At the GGA-PBEsol level, ordered Ge0.4375Si0.5625 (Pm) (under biaxial strain of -2.4% in the (010) plane) shows an a-axis lattice constant of 7.649 Å, a lattice parameter b of 3.977 Å, a c lattice constant of 11.47 Å, a density of 3.843 g/cm^3, a mean nearest-neighbor separation of 2.342 Å and a shortest Ge nearest-neighbour distance of 2.356 Å.
At the PET-OMat-S (machine-learned potential) level, TaTiCN (P3m1) shows a K_0 of 257 GPa.